{"formula": "RuFe2ZnC", "sg": "P4/mmm", "case": "at 5 GPa", "xc": "PBEsol", "length of lattice vector a [Å]": 3.736, "lattice constant c [Å]": 3.944, "density ρ [g/cm3]": 8.752, "average distance from each atom to its closest neighbor [Å]": 2.044, "minimum first-shell distance around C [Å]": 1.868, "maximum first-shell C–neighbour separation r_max [Å]": 1.972}